Sc$_8$Zr$_2$ZnHg (I4/mmm)
functional: r2SCAN+SOC
volume: 23.0 Å³ per atom

Rb$_3$K$_3$TeS$_2$Se$_3$ (R3)
functional: vdW-DF3-opt1
volume: 35.1 Å³ per atom